MoCl<sub>5</sub> adsorbed on CH<sub>3</sub>-terminated Si(111), with one CH<sub>3</sub> on each top Si atom, molecular adsorption, coverage 0.87 nm⁻²; rev-vdW-DF2//r²SCAN+rVV10 (remark: not checked against measurements; the gap nearly closes, so it's sensitive to the cell and method); adsorption energy (negative if bound): -0.74 eV
BCl<sub>3</sub>/α-cristobalite SiO<sub>2</sub>(101), surface groups: 2.4 OSiMe3 nm⁻² + 2.4 OH nm⁻², molecular adsorption, coverage 0.61 nm⁻²; CCSD(T)-corrected RPA+rSE//r²SCAN+rVV10 (remark: not checked against measurements; distant slab atoms move, so it may depend on the cell's size; one of several forms of this termination; at best metastable, as a reacted form is lower in r2SCAN+rVV10); adsorption energy (negative if bound): -0.53 eV